Relaxed structures from a DFT study of Ta on W's site in free-standing monolayer WS2 (2H) under 2% biaxial tension

They can include metastable forms and reference structures, such as a clean host or a free molecule. Learned potentials proposed many of the starting structures, and made any amorphous part.

A slab (S72TaW35, charge +2, net moment 1 μB), relaxed in r2SCAN+rVV10:
108
Lattice="19.4003 0 0 -9.7001 16.8011 0 0 0 19" pbc="T T F"
S -8.034 15.841 7.944
S -0.004 1.916 7.958
S 3.243 1.872 7.965
S 6.475 1.868 7.971
S 9.701 1.867 7.972
S 12.928 1.868 7.969
S 16.168 1.867 7.97
S -1.622 4.703 7.958
S 1.625 4.691 7.966
S 4.854 4.672 7.97
S 8.086 4.667 7.973
S 11.318 4.667 7.973
S 14.547 4.67 7.968
S -3.234 7.476 7.971
S 0.001 7.481 7.97
S 3.235 7.477 7.968
S 6.468 7.467 7.972
S 9.701 7.464 7.972
S 12.933 7.466 7.971
S -4.842 10.261 7.971
S -1.614 10.27 7.972
S 1.615 10.269 7.973
S 4.842 10.261 7.967
S 8.081 10.262 7.969
S 11.321 10.26 7.969
S 6.45 13.049 7.966
S -6.449 13.051 7.969
S -3.221 13.062 7.97
S 0 13.064 7.973
S 3.221 13.061 7.97
S 9.701 13.057 7.963
S 8.038 15.848 7.957
S -4.826 15.862 7.97
S -1.608 15.865 7.973
S 1.609 15.864 7.972
S 4.816 15.854 7.959
W 3.256 0 9.499
W 6.482 0.001 9.51
W 9.699 0.001 9.514
W 12.923 0 9.508
W 1.624 2.822 9.498
W 4.852 2.801 9.506
W 8.087 2.798 9.513
W 11.317 2.8 9.512
W 14.552 2.798 9.505
W -1.619 2.852 9.497
W -3.238 5.61 9.507
W 0.001 5.615 9.505
W 3.24 5.614 9.507
W 6.471 5.603 9.511
W 9.698 5.601 9.513
W 12.934 5.6 9.511
W -1.615 8.405 9.512
W 1.621 8.406 9.512
W 4.846 8.403 9.511
W 8.085 8.396 9.51
W 11.32 8.399 9.511
W 14.548 8.4 9.512
W -6.458 11.187 9.508
W -3.226 11.2 9.513
W -0.003 11.202 9.515
W 3.231 11.195 9.512
W 6.458 11.19 9.506
W 9.7 11.198 9.504
W -8.072 13.982 9.498
W -4.837 13.994 9.507
W -1.611 13.996 9.514
W 1.613 13.999 9.513
W 4.837 13.993 9.505
W 8.069 13.984 9.497
Ta -9.673 16.786 9.491
W 6.421 16.778 9.497
S -0.005 1.909 11.031
S 3.236 1.87 11.036
S 6.47 1.868 11.048
S 12.934 1.868 11.048
S 16.174 1.863 11.028
S -1.62 4.695 11.048
S 1.623 4.684 11.041
S 4.85 4.669 11.046
S 14.55 4.666 11.047
S 6.468 7.468 11.049
S 8.082 10.267 11.045
S 11.318 10.265 11.046
S -6.456 13.056 11.04
S 6.456 13.054 11.04
S 9.7 13.063 11.035
S -8.041 15.844 11.047
S -4.835 15.864 11.041
S 4.825 15.856 11.049
S 8.043 15.851 11.032
S 9.701 1.867 11.054
S 8.084 4.668 11.051
S 11.319 4.666 11.051
S -3.233 7.472 11.051
S 0.001 7.475 11.051
S 3.235 7.474 11.053
S 9.701 7.466 11.051
S 12.933 7.467 11.052
S -4.845 10.263 11.052
S -1.615 10.268 11.056
S 1.617 10.268 11.054
S 4.846 10.263 11.053
S -3.226 13.064 11.053
S 0.001 13.065 11.056
S 3.227 13.063 11.051
S -1.611 15.866 11.053
S 1.613 15.866 11.052

A slab (S72TaW35, charge +1), relaxed in r2SCAN+rVV10:
108
Lattice="19.4003 0 0 -9.7001 16.8011 0 0 0 19" pbc="T T F"
S 0.001 1.913 7.956
S 3.24 1.869 7.966
S 6.474 1.867 7.962
S 9.702 1.867 7.962
S 12.929 1.867 7.963
S 16.163 1.869 7.967
S -1.621 4.691 7.962
S 1.624 4.691 7.961
S 4.855 4.671 7.961
S 8.086 4.667 7.961
S 11.317 4.667 7.961
S 14.548 4.671 7.962
S -3.233 7.476 7.959
S 0.001 7.48 7.958
S 3.235 7.477 7.958
S 6.468 7.467 7.96
S 9.702 7.466 7.961
S 12.935 7.467 7.961
S -4.841 10.263 7.96
S -1.613 10.27 7.959
S 1.615 10.27 7.959
S 4.844 10.263 7.959
S 8.083 10.263 7.962
S 11.321 10.263 7.963
S -6.448 13.051 7.964
S -3.221 13.062 7.961
S 0.001 13.065 7.96
S 3.223 13.062 7.96
S 6.45 13.051 7.964
S 9.701 13.062 7.967
S -8.042 15.844 7.957
S 8.044 15.844 7.957
S -4.826 15.861 7.964
S -1.607 15.864 7.96
S 1.61 15.864 7.961
S 4.828 15.861 7.965
Ta 0.001 0 9.497
W -1.622 2.826 9.498
W 1.624 2.826 9.497
W 4.852 2.801 9.499
W 8.087 2.801 9.501
W 11.316 2.801 9.502
W 14.55 2.801 9.5
W -3.238 5.614 9.5
W 0.001 5.618 9.498
W 3.24 5.614 9.498
W 6.47 5.602 9.5
W 9.702 5.6 9.501
W 12.933 5.602 9.501
W -4.847 8.402 9.501
W -1.615 8.407 9.5
W 1.618 8.407 9.5
W 4.85 8.402 9.5
W 8.084 8.398 9.5
W 11.319 8.398 9.501
W -6.456 11.189 9.501
W -3.226 11.198 9.502
W 0.001 11.201 9.502
W 3.229 11.198 9.501
W 6.459 11.189 9.5
W 9.701 11.199 9.5
W -8.063 13.982 9.499
W -4.834 13.993 9.501
W -1.61 13.998 9.502
W 1.612 13.997 9.502
W 4.836 13.992 9.501
W 8.065 13.982 9.5
W -6.44 16.794 9.499
W -3.218 16.799 9.501
W 0.001 16.799 9.502
W 3.22 16.799 9.502
W 6.442 16.794 9.5
S 0.001 1.913 11.039
S 3.238 1.87 11.03
S 6.472 1.868 11.038
S 9.701 1.867 11.042
S 12.931 1.867 11.039
S 16.165 1.869 11.031
S -1.62 4.69 11.035
S 1.623 4.69 11.034
S 4.853 4.671 11.037
S 8.085 4.668 11.041
S 11.317 4.668 11.041
S 14.55 4.671 11.038
S -3.232 7.476 11.042
S 0.001 7.479 11.04
S 3.235 7.475 11.041
S 6.468 7.467 11.04
S 9.701 7.466 11.041
S 12.935 7.467 11.041
S -4.842 10.263 11.043
S -1.613 10.268 11.043
S 1.615 10.268 11.043
S 4.844 10.262 11.042
S 8.083 10.263 11.038
S 11.32 10.263 11.039
S -6.449 13.052 11.037
S -3.222 13.062 11.043
S 0.001 13.064 11.044
S 3.224 13.061 11.043
S 6.451 13.051 11.037
S 9.701 13.063 11.032
S -8.043 15.845 11.04
S 8.045 15.845 11.04
S -4.827 15.862 11.036
S -1.608 15.864 11.044
S 1.61 15.864 11.044
S 4.829 15.861 11.037

A slab (S72TaW35, net moment 1 μB), relaxed in r2SCAN+rVV10:
108
Lattice="19.4003 0 0 -9.7001 16.8011 0 0 0 19" pbc="T T F"
S 0 1.912 7.954
S 3.239 1.869 7.964
S 6.472 1.866 7.961
S 9.702 1.866 7.961
S 12.93 1.866 7.963
S 16.163 1.868 7.966
S -1.621 4.688 7.961
S 1.622 4.688 7.96
S 4.853 4.671 7.96
S 8.086 4.667 7.96
S 11.317 4.667 7.961
S 14.549 4.67 7.962
S -3.233 7.475 7.959
S 0.001 7.478 7.958
S 3.235 7.475 7.958
S 6.468 7.467 7.96
S 9.701 7.466 7.96
S 12.935 7.467 7.961
S -4.843 10.263 7.959
S -1.613 10.269 7.959
S 1.615 10.269 7.959
S 4.844 10.264 7.959
S 8.082 10.264 7.962
S 11.32 10.264 7.962
S -6.45 13.053 7.962
S -3.223 13.062 7.96
S 0.001 13.065 7.96
S 3.225 13.063 7.961
S 6.451 13.053 7.963
S 9.701 13.062 7.966
S -8.044 15.844 7.954
S 8.044 15.845 7.955
S -4.829 15.861 7.961
S -1.609 15.864 7.96
S 1.611 15.864 7.961
S 4.83 15.861 7.963
Ta 0 0 9.499
W -1.623 2.824 9.5
W 1.625 2.824 9.499
W 4.853 2.801 9.499
W 8.086 2.8 9.501
W 11.316 2.8 9.503
W 14.55 2.801 9.502
W -3.236 5.613 9.501
W 0.001 5.615 9.5
W 3.238 5.613 9.499
W 6.469 5.602 9.5
W 9.701 5.6 9.502
W 12.933 5.602 9.502
W -4.848 8.401 9.502
W -1.616 8.406 9.501
W 1.617 8.406 9.501
W 4.849 8.401 9.501
W 8.084 8.399 9.501
W 11.318 8.399 9.502
W -6.457 11.191 9.501
W -3.227 11.198 9.502
W 0.001 11.201 9.502
W 3.229 11.198 9.502
W 6.459 11.191 9.502
W 9.701 11.198 9.501
W -8.066 13.982 9.5
W -4.836 13.993 9.501
W -1.611 13.998 9.503
W 1.612 13.998 9.503
W 4.838 13.993 9.503
W 8.067 13.982 9.501
W -6.441 16.795 9.499
W -3.22 16.798 9.501
W 0.001 16.799 9.503
W 3.221 16.798 9.503
W 6.443 16.795 9.502
S 0.001 1.912 11.045
S 3.238 1.869 11.034
S 6.471 1.867 11.04
S 9.7 1.867 11.044
S 12.931 1.867 11.043
S 16.165 1.869 11.036
S -1.62 4.687 11.039
S 1.623 4.687 11.038
S 4.852 4.67 11.039
S 8.085 4.667 11.042
S 11.317 4.668 11.043
S 14.55 4.67 11.042
S -3.233 7.474 11.044
S 0.001 7.477 11.043
S 3.235 7.474 11.043
S 6.467 7.467 11.042
S 9.701 7.466 11.043
S 12.935 7.467 11.043
S -4.843 10.263 11.044
S -1.614 10.268 11.045
S 1.615 10.268 11.045
S 4.845 10.263 11.044
S 8.082 10.264 11.041
S 11.32 10.264 11.041
S -6.451 13.053 11.04
S -3.224 13.063 11.044
S 0 13.065 11.046
S 3.225 13.062 11.045
S 6.453 13.053 11.041
S 9.701 13.063 11.036
S -8.043 15.845 11.045
S 8.046 15.845 11.046
S -4.83 15.862 11.04
S -1.61 15.865 11.045
S 1.611 15.864 11.046
S 4.831 15.862 11.042

A slab (S72TaW35, charge +1), relaxed in HSE06:
108
Lattice="19.3326 0 0 -9.6663 16.7425 0 0 0 19" pbc="T T F"
S 0 1.913 7.967
S 3.227 1.863 7.974
S 6.45 1.861 7.966
S 9.666 1.86 7.964
S 12.882 1.861 7.966
S 16.106 1.863 7.974
S -1.617 4.679 7.969
S 1.618 4.679 7.969
S 4.837 4.655 7.966
S 8.057 4.651 7.964
S 11.276 4.651 7.964
S 14.496 4.655 7.966
S 6.445 7.441 7.964
S 9.666 7.439 7.964
S 12.888 7.441 7.964
S -3.223 7.451 7.962
S 0 7.456 7.963
S 3.223 7.451 7.962
S -4.825 10.225 7.962
S -1.608 10.233 7.962
S 1.608 10.233 7.962
S 4.825 10.225 7.962
S 8.053 10.226 7.966
S 11.28 10.226 7.966
S -6.423 13.002 7.969
S -3.209 13.014 7.963
S 0 13.018 7.962
S 3.209 13.014 7.962
S 6.423 13.002 7.969
S 9.666 13.016 7.974
S -8.009 15.786 7.967
S -4.806 15.804 7.969
S -1.602 15.808 7.962
S 1.602 15.808 7.962
S 4.805 15.804 7.969
S 8.009 15.786 7.967
Ta 0 0 9.501
W -1.619 2.822 9.501
W 1.619 2.822 9.501
W 4.835 2.791 9.501
W 8.058 2.791 9.5
W 11.274 2.791 9.5
W 14.498 2.791 9.5
W -3.229 5.597 9.5
W 0 5.602 9.5
W 3.229 5.597 9.5
W 6.446 5.583 9.5
W 9.666 5.581 9.5
W 12.886 5.583 9.5
W -4.832 8.372 9.5
W -1.611 8.379 9.5
W 1.611 8.379 9.5
W 4.832 8.372 9.5
W 8.055 8.368 9.5
W 11.278 8.368 9.5
W -6.433 11.147 9.5
W 6.433 11.147 9.5
W -3.215 11.158 9.5
W 0 11.161 9.5
W 3.215 11.158 9.5
W 9.666 11.159 9.5
W -8.032 13.929 9.501
W -4.815 13.941 9.501
W -1.604 13.948 9.5
W 1.604 13.948 9.5
W 4.815 13.941 9.5
W 8.032 13.93 9.501
W -6.413 16.733 9.501
W -3.204 16.74 9.5
W 0 16.74 9.5
W 3.204 16.74 9.5
W 6.413 16.733 9.5
S 0 1.914 11.035
S 3.228 1.863 11.027
S 6.451 1.861 11.034
S 9.666 1.86 11.036
S 12.882 1.861 11.034
S 16.105 1.863 11.027
S -1.618 4.679 11.032
S 1.618 4.679 11.032
S 4.837 4.656 11.034
S 8.057 4.651 11.036
S 11.276 4.651 11.036
S 14.496 4.655 11.034
S 6.445 7.441 11.036
S 9.666 7.439 11.036
S 12.888 7.441 11.036
S -3.223 7.451 11.038
S 0 7.456 11.038
S 3.223 7.451 11.038
S -4.825 10.225 11.038
S -1.608 10.233 11.038
S 1.608 10.233 11.038
S 4.825 10.225 11.038
S 8.052 10.226 11.034
S 11.28 10.226 11.034
S -6.423 13.002 11.032
S -3.209 13.014 11.038
S 0 13.018 11.038
S 3.209 13.014 11.037
S 6.423 13.002 11.032
S 9.666 13.015 11.027
S -8.009 15.785 11.035
S -4.805 15.804 11.032
S -1.602 15.808 11.038
S 1.602 15.808 11.038
S 4.805 15.804 11.032
S 8.008 15.785 11.034

A slab (S72TaW35, net moment 1 μB), relaxed in HSE06:
108
Lattice="19.3326 0 0 -9.6663 16.7425 0 0 0 19" pbc="T T F"
S 0 1.913 7.961
S 3.228 1.863 7.971
S 6.449 1.86 7.966
S 9.666 1.861 7.964
S 12.883 1.861 7.963
S 16.106 1.863 7.969
S -1.617 4.677 7.964
S 1.617 4.675 7.966
S 4.836 4.654 7.966
S 8.056 4.651 7.964
S 11.276 4.651 7.964
S 14.496 4.655 7.964
S 3.223 7.449 7.962
S 6.444 7.44 7.964
S 9.666 7.44 7.964
S 12.888 7.441 7.964
S -3.223 7.45 7.962
S 0 7.453 7.962
S -4.826 10.227 7.962
S -1.609 10.233 7.962
S 1.608 10.233 7.962
S 4.826 10.226 7.961
S 8.053 10.227 7.965
S 11.28 10.227 7.965
S -6.425 13.004 7.966
S -3.212 13.016 7.963
S -0.001 13.019 7.962
S 3.211 13.015 7.961
S 6.425 13.004 7.964
S 9.667 13.016 7.97
S -8.008 15.785 7.962
S -4.808 15.805 7.967
S -1.604 15.809 7.963
S 1.602 15.809 7.961
S 4.807 15.804 7.963
S 8.01 15.786 7.96
Ta 0.002 -0.001 9.499
W 9.666 -0.001 9.501
W -1.62 2.821 9.499
W 1.619 2.818 9.501
W 4.836 2.792 9.502
W 8.058 2.791 9.502
W 11.275 2.791 9.5
W 14.497 2.792 9.499
W -3.228 5.595 9.5
W 0 5.599 9.5
W 3.227 5.595 9.501
W 6.446 5.582 9.502
W 9.666 5.581 9.501
W 12.886 5.582 9.5
W -4.832 8.372 9.501
W -1.611 8.377 9.501
W 1.611 8.377 9.501
W 4.832 8.372 9.501
W 8.055 8.369 9.501
W 11.277 8.369 9.501
W -6.435 11.15 9.501
W 6.434 11.15 9.5
W -3.217 11.158 9.501
W 0 11.161 9.501
W 3.217 11.158 9.5
W 9.666 11.159 9.5
W -8.035 13.929 9.501
W -4.818 13.943 9.502
W -1.605 13.949 9.501
W 1.605 13.949 9.5
W 4.817 13.943 9.499
W 8.034 13.93 9.499
W -6.414 16.736 9.502
W -3.207 16.74 9.502
W 3.207 16.74 9.499
W 6.413 16.734 9.498
S -0.001 1.913 11.038
S 3.227 1.863 11.032
S 6.449 1.86 11.038
S 9.667 1.861 11.038
S 12.884 1.86 11.035
S 16.106 1.862 11.028
S -1.617 4.676 11.035
S 1.616 4.675 11.036
S 4.835 4.655 11.037
S 8.056 4.651 11.039
S 11.277 4.651 11.037
S 14.497 4.654 11.035
S -3.223 7.449 11.039
S 3.223 7.449 11.04
S 6.444 7.441 11.038
S 9.666 7.44 11.038
S 12.888 7.441 11.038
S 0 7.453 11.039
S -4.826 10.226 11.04
S -1.609 10.232 11.04
S 1.609 10.233 11.039
S 4.826 10.227 11.039
S 8.052 10.227 11.036
S 11.279 10.227 11.036
S -6.426 13.004 11.036
S -3.212 13.015 11.04
S 0.001 13.019 11.04
S 3.212 13.016 11.038
S 6.425 13.005 11.034
S 9.665 13.017 11.03
S -8.01 15.786 11.039
S -4.809 15.805 11.037
S -1.603 15.809 11.04
S 1.604 15.809 11.039
S 4.808 15.805 11.033
S 8.009 15.786 11.037

A slab (S72TaW35, charge -1), relaxed in r2SCAN+rVV10:
108
Lattice="19.4003 0 0 -9.7001 16.8011 0 0 0 19" pbc="T T F"
S 0 1.904 7.944
S -8.05 15.848 7.943
S 8.052 15.849 7.945
S 3.236 1.868 7.96
S 6.469 1.865 7.958
S 9.701 1.865 7.958
S 12.933 1.865 7.96
S 16.165 1.868 7.962
S -1.62 4.678 7.958
S 1.619 4.678 7.957
S 4.85 4.669 7.958
S 8.084 4.667 7.958
S 11.317 4.667 7.958
S 14.551 4.668 7.959
S -3.233 7.471 7.957
S 0 7.471 7.957
S 3.233 7.471 7.957
S 6.466 7.467 7.958
S 9.7 7.467 7.958
S 12.934 7.467 7.958
S -4.846 10.265 7.957
S -1.615 10.268 7.957
S 1.616 10.268 7.957
S 4.846 10.266 7.957
S 8.082 10.267 7.959
S 11.318 10.266 7.959
S -6.458 13.059 7.957
S -3.229 13.065 7.957
S 0.001 13.065 7.957
S 3.23 13.065 7.958
S 6.459 13.06 7.958
S 9.701 13.064 7.961
S -4.838 15.864 7.956
S -1.613 15.864 7.956
S 1.614 15.865 7.957
S 4.84 15.865 7.958
Ta 0.001 -0.001 9.5
W 16.15 -0.001 9.501
W -1.624 2.815 9.5
W 1.625 2.815 9.5
W 4.852 2.801 9.499
W 8.085 2.799 9.499
W 11.316 2.799 9.5
W 14.549 2.801 9.5
W -3.234 5.608 9.5
W 0 5.608 9.5
W 3.234 5.608 9.499
W 6.467 5.601 9.499
W 9.7 5.6 9.499
W 12.934 5.601 9.5
W -4.848 8.401 9.499
W -1.616 8.404 9.499
W 1.616 8.404 9.5
W 4.848 8.402 9.499
W 8.083 8.4 9.499
W 11.317 8.4 9.499
W -6.46 11.196 9.5
W -3.23 11.199 9.499
W 0 11.2 9.499
W 3.23 11.199 9.5
W 6.46 11.196 9.5
W 9.7 11.199 9.5
W -8.073 13.986 9.5
W -4.843 13.997 9.499
W -1.613 13.998 9.499
W 1.614 13.998 9.499
W 4.844 13.997 9.5
W 8.075 13.986 9.501
W -6.449 16.799 9.499
W -3.226 16.797 9.499
W 0 16.798 9.499
W 3.227 16.797 9.5
S 3.237 1.868 11.038
S 6.469 1.865 11.039
S 9.7 1.866 11.04
S 12.932 1.866 11.041
S 16.165 1.868 11.04
S -1.619 4.678 11.042
S 1.62 4.678 11.042
S 4.85 4.668 11.04
S 8.083 4.667 11.04
S 11.317 4.667 11.04
S 14.55 4.669 11.041
S -3.233 7.471 11.042
S 0 7.471 11.042
S 3.233 7.471 11.042
S 6.466 7.467 11.04
S 9.7 7.467 11.04
S 12.934 7.468 11.04
S -4.846 10.265 11.042
S -1.615 10.268 11.042
S 1.615 10.268 11.042
S 4.846 10.265 11.042
S 8.081 10.266 11.04
S 11.319 10.266 11.04
S -6.458 13.059 11.042
S -3.229 13.065 11.041
S 0 13.065 11.042
S 3.229 13.065 11.042
S 6.459 13.059 11.043
S 9.701 13.064 11.04
S -4.839 15.864 11.041
S -1.613 15.864 11.041
S 1.613 15.865 11.042
S 4.839 15.864 11.043
S 0.001 1.904 11.056
S -8.05 15.848 11.056
S 8.053 15.849 11.057

A slab (S72TaW35, charge -1), relaxed in HSE06:
108
Lattice="19.3326 0 0 -9.6663 16.7425 0 0 0 19" pbc="T T F"
S 0.001 1.9 7.949
S -8.019 15.792 7.949
S 8.022 15.792 7.947
S 3.226 1.862 7.968
S 6.446 1.86 7.965
S 9.666 1.86 7.962
S 12.886 1.86 7.961
S 16.108 1.863 7.964
S -1.614 4.663 7.962
S 1.615 4.662 7.964
S 4.833 4.652 7.966
S 8.055 4.651 7.964
S 11.277 4.651 7.963
S 14.499 4.654 7.963
S -3.221 7.446 7.962
S 0 7.445 7.963
S 3.222 7.444 7.963
S 6.443 7.441 7.965
S 9.666 7.441 7.964
S 12.889 7.442 7.963
S -4.829 10.23 7.962
S -1.61 10.232 7.962
S 1.61 10.231 7.961
S 4.829 10.229 7.962
S 8.054 10.23 7.964
S 11.279 10.23 7.965
S -6.436 13.013 7.963
S -3.218 13.019 7.962
S 0 13.02 7.96
S 3.219 13.019 7.96
S 6.437 13.013 7.961
S 9.668 13.018 7.966
S -4.821 15.81 7.963
S -1.608 15.81 7.961
S 1.607 15.81 7.959
S 4.822 15.809 7.959
Ta 0 0 9.5
W 3.242 -0.001 9.502
W 16.091 0 9.497
W -1.62 2.807 9.5
W 1.621 2.807 9.502
W 4.836 2.792 9.502
W 8.057 2.79 9.5
W 11.277 2.79 9.498
W 14.497 2.792 9.498
W -3.223 5.589 9.499
W 0 5.588 9.501
W 3.223 5.589 9.502
W 6.445 5.582 9.501
W 9.666 5.581 9.5
W 12.888 5.582 9.499
W -4.831 8.372 9.5
W -1.61 8.375 9.5
W 1.611 8.375 9.5
W 4.831 8.372 9.5
W 8.055 8.37 9.5
W 11.278 8.37 9.5
W -6.437 11.157 9.5
W -3.218 11.16 9.499
W 0 11.161 9.499
W 3.219 11.16 9.498
W 6.437 11.157 9.499
W 9.666 11.159 9.5
W -8.045 13.935 9.501
W -4.826 13.948 9.501
W -1.608 13.95 9.499
W 1.609 13.95 9.497
W 4.827 13.948 9.497
W 8.046 13.935 9.499
W -3.214 16.739 9.501
W 0 16.74 9.498
W 3.215 16.739 9.497
S 3.226 1.862 11.036
S 6.448 1.859 11.037
S 9.668 1.859 11.035
S 12.887 1.859 11.033
S 16.107 1.862 11.032
S -1.615 4.662 11.038
S 1.614 4.662 11.039
S 4.834 4.653 11.038
S 8.056 4.651 11.037
S 11.278 4.65 11.035
S 14.499 4.653 11.034
S -3.222 7.446 11.037
S 0 7.446 11.037
S 3.221 7.446 11.038
S 6.444 7.442 11.037
S 9.666 7.441 11.036
S 12.889 7.441 11.036
S -4.828 10.229 11.037
S -1.609 10.232 11.037
S 1.61 10.233 11.037
S 4.829 10.23 11.037
S 8.053 10.23 11.036
S 11.279 10.23 11.036
S -6.435 13.013 11.038
S -3.217 13.019 11.037
S 0.001 13.02 11.036
S 3.219 13.02 11.035
S 6.435 13.014 11.036
S 9.666 13.018 11.034
S -4.82 15.809 11.039
S -1.606 15.809 11.037
S 1.608 15.809 11.035
S 4.821 15.809 11.035
S -0.001 1.9 11.053
S -8.02 15.792 11.053
S 8.02 15.792 11.05

A slab (S72TaW35, charge -2, net moment 1 μB), relaxed in r2SCAN+rVV10:
108
Lattice="19.4003 0 0 -9.7001 16.8011 0 0 0 19" pbc="T T F"
S 0.001 1.903 7.946
S -8.051 15.849 7.946
S 8.053 15.85 7.947
S 3.237 1.868 7.962
S 6.468 1.866 7.962
S 9.701 1.865 7.961
S 12.934 1.866 7.962
S 16.166 1.868 7.962
S -1.618 4.677 7.959
S 1.619 4.677 7.96
S 4.85 4.668 7.962
S 8.084 4.667 7.961
S 11.317 4.667 7.961
S 14.551 4.668 7.962
S -3.233 7.471 7.96
S 0 7.47 7.961
S 3.234 7.471 7.96
S 6.466 7.468 7.962
S 9.7 7.467 7.961
S 12.935 7.468 7.961
S -4.847 10.265 7.96
S -1.614 10.268 7.96
S 1.616 10.268 7.96
S 4.847 10.265 7.96
S 8.083 10.268 7.962
S 11.318 10.267 7.963
S -6.458 13.06 7.96
S -3.23 13.066 7.961
S 0.001 13.065 7.96
S 3.232 13.066 7.961
S 6.46 13.061 7.96
S 9.701 13.065 7.962
S -4.839 15.864 7.959
S -1.612 15.866 7.959
S 1.614 15.866 7.959
S 4.842 15.865 7.96
Ta 0.001 0 9.5
W 3.252 0 9.5
W 16.151 0.001 9.5
W -1.624 2.814 9.5
W 1.627 2.814 9.5
W 4.851 2.8 9.5
W 8.085 2.8 9.499
W 11.317 2.8 9.499
W 14.552 2.8 9.499
W -3.232 5.607 9.499
W 0.001 5.605 9.5
W 3.233 5.607 9.5
W 6.467 5.6 9.5
W 9.7 5.6 9.499
W 12.934 5.601 9.499
W -4.848 8.401 9.499
W -1.616 8.403 9.499
W 1.617 8.403 9.5
W 4.848 8.401 9.5
W 8.083 8.4 9.5
W 11.317 8.4 9.5
W -6.46 11.197 9.5
W -3.231 11.199 9.499
W 0.001 11.2 9.499
W 3.232 11.199 9.499
W 6.46 11.198 9.5
W 9.7 11.202 9.5
W -8.074 13.986 9.5
W -4.845 13.998 9.5
W -1.614 13.999 9.499
W 1.615 14 9.499
W 4.846 13.998 9.5
W 8.077 13.986 9.5
W -3.226 16.797 9.499
W 0.001 16.799 9.499
W 3.229 16.797 9.499
S 3.237 1.868 11.037
S 6.468 1.866 11.037
S 9.701 1.865 11.037
S 12.934 1.866 11.037
S 16.166 1.868 11.038
S -1.618 4.677 11.04
S 1.619 4.677 11.04
S 4.85 4.667 11.037
S 8.084 4.667 11.038
S 11.317 4.667 11.038
S 14.551 4.668 11.037
S -3.233 7.471 11.039
S 0 7.47 11.038
S 3.234 7.471 11.039
S 6.466 7.467 11.037
S 9.7 7.466 11.038
S 12.935 7.467 11.038
S -4.846 10.264 11.039
S -1.614 10.268 11.039
S 1.616 10.268 11.039
S 4.847 10.265 11.039
S 8.082 10.267 11.037
S 11.318 10.267 11.037
S -6.458 13.06 11.04
S -3.23 13.066 11.038
S 0.001 13.065 11.038
S 3.231 13.066 11.038
S 6.46 13.061 11.04
S 9.701 13.065 11.039
S -4.839 15.864 11.04
S -1.612 15.866 11.039
S 1.614 15.866 11.039
S 4.841 15.865 11.04
S 0.001 1.903 11.053
S -8.05 15.849 11.054
S 8.054 15.85 11.054

A slab (S72TaW35, charge +1), relaxed in rev-vdW-DF2:
108
Lattice="19.4202 0 0 -9.7101 16.8184 0 0 0 19" pbc="T T F"
S 0 1.915 7.944
S 9.71 1.868 7.95
S 1.624 4.695 7.949
S 4.858 4.676 7.949
S 8.093 4.672 7.949
S 11.328 4.672 7.95
S -3.238 7.484 7.947
S 0 7.488 7.946
S 3.237 7.484 7.946
S 6.474 7.475 7.948
S 9.71 7.473 7.949
S 12.947 7.475 7.949
S -4.848 10.273 7.948
S -1.616 10.28 7.947
S 1.615 10.28 7.947
S 4.848 10.273 7.947
S -3.226 13.075 7.949
S 0 13.078 7.948
S 3.225 13.075 7.948
S -8.051 15.86 7.945
S -1.61 15.88 7.948
S 1.61 15.88 7.949
S 8.051 15.86 7.945
S 3.241 1.871 7.954
S 6.479 1.869 7.95
S 12.942 1.869 7.951
S 16.178 1.871 7.955
S -1.625 4.695 7.95
S 14.562 4.676 7.95
S 8.09 10.274 7.95
S 11.331 10.273 7.951
S -6.456 13.064 7.952
S 6.456 13.065 7.952
S 9.71 13.075 7.955
S -4.832 15.877 7.952
S 4.831 15.877 7.953
Ta -0.001 0 9.497
W -1.625 2.829 9.498
W 1.625 2.829 9.497
W 4.856 2.804 9.499
W 8.094 2.804 9.501
W 11.326 2.804 9.502
W 14.564 2.804 9.5
W -3.242 5.62 9.499
W 0 5.623 9.498
W 3.242 5.62 9.498
W 6.475 5.608 9.5
W 9.71 5.606 9.501
W 12.945 5.608 9.501
W -4.853 8.41 9.501
W -1.618 8.416 9.5
W 1.618 8.416 9.499
W 4.853 8.41 9.5
W 8.091 8.407 9.5
W 11.329 8.407 9.501
W -6.464 11.201 9.501
W -3.231 11.209 9.502
W 0 11.212 9.502
W 3.231 11.209 9.501
W 6.464 11.201 9.5
W 9.71 11.211 9.5
W -8.073 13.996 9.499
W -4.84 14.007 9.501
W -1.613 14.012 9.502
W 1.613 14.012 9.502
W 4.84 14.007 9.501
W 8.072 13.997 9.499
W -6.448 16.811 9.498
W -3.222 16.816 9.501
W 0 16.816 9.502
W 3.222 16.816 9.502
W 6.447 16.811 9.5
S 3.24 1.872 11.042
S 16.18 1.871 11.043
S -1.623 4.694 11.046
S 1.624 4.694 11.046
S 4.857 4.676 11.049
S -6.457 13.065 11.049
S 6.457 13.065 11.048
S 9.71 13.076 11.044
S -4.834 15.878 11.048
S 4.833 15.877 11.049
S 0 1.915 11.05
S 6.477 1.869 11.05
S 9.71 1.869 11.054
S 12.943 1.869 11.051
S 8.092 4.673 11.053
S 11.328 4.673 11.053
S 14.563 4.676 11.05
S -3.237 7.483 11.053
S 0 7.486 11.052
S 3.237 7.483 11.052
S 6.473 7.475 11.052
S 9.71 7.474 11.053
S 12.947 7.475 11.053
S -4.848 10.273 11.055
S -1.616 10.279 11.055
S 1.616 10.279 11.054
S 4.848 10.273 11.054
S 8.09 10.274 11.05
S 11.33 10.274 11.051
S -3.227 13.075 11.055
S 0 13.078 11.056
S 3.226 13.075 11.055
S -8.052 15.861 11.052
S -1.611 15.881 11.055
S 1.611 15.88 11.056
S 8.052 15.861 11.052
